At the r2SCAN+rVV10 level, a shorted metal-ferroelectric-metal structure of Pca2_1 Hf0.5Zr0.5O2(001) with Mo(110) as top and bottom electrodes (8 cation planes thick, ordered alloy, epitaxially strained bcc Mo, ideally abrupt interfaces, single polar domain, polarization with cubic fluorite as zero, directed toward the top, extra O atom between bottom-counted cation planes 2 and 3, one per 79 Å², neutral) (remark: not checked against measurements) shows a formation energy of the added O, relative to O2 at 0 K, uncorrected of 1.34 eV, a ΔNe (Bader, defect to bottom electrode's own atoms) of -0.16, a number of electrons donated by the defect to the top electrode's own atoms (Bader analysis) of 0.01 and a Bader charge of the added O of -0.74 e.